Within PET-MAD-S 1.6 (machine-learned potential), W at the Zr position in ordered Hf0.5Zr0.5Ir3 [No. 123] (1 in 4) is found to have a substitution energy of 1.47 eV.
Within DFT-PBEsol, Lu at the Sn position in IrSn [No. 164] (1 in 18) is found to have a substitution energy of -0.66 eV.
Zr at the Ca position (4-fold site) in Ca5Pd2 [No. 2] (1 in 20) was studied in MS-PBEl (remark: doubtful: it includes the strain energy of another functional's geometry), where its substitution energy equals 0.67 eV.
Nb at the Ti position in ordered Zr0.5Ti0.5SiO4 [No. 8] (1 in 4) was studied in PET-OMat-S (machine-learned potential), where its substitution energy equals 1.69 eV.
Within optB88-vdW, S at the O position in SrAgO2 [No. 123] (1 in 16) (remark: doubtful: it includes the strain energy of another functional's geometry) is found to have a substitution energy of 2.19 eV.
Within r2SCAN+rVV10, Sb at the Sn position in Pb2SnSe2Te [No. 156] (1 in 4) is found to have a substitution energy of 1.13 eV.
Sb substituting for Al (site 3 of 3) in RuAl6 [Cmcm] (1 in 24) was studied in BEEF-vdW, where its substitution energy equals 1.58 eV.
Cd at the Mg position (next to 12 Mg) in Mg3Sc2Ru [No. 123] (1 in 27) was studied in PET-OMat-S (machine-learned potential), where its substitution energy equals -0.30 eV.